First-principles data

Calculations on Co4Al3Ge (space group P4/mmm, No. 123) (-2% biaxial strain in the (001) plane) with r²SCAN yield a lowest zone-center optical phonon frequency (negative if imaginary) of 116.4 1/cm.